Calculations on Zr5Co [P4/mmm, No. 123] with PBEsol yield a volume of 19.9 Å³/atom.
With HSE06, we obtain for Ga4BP4Sb [R3m] a volume of 20.1 Å³/atom.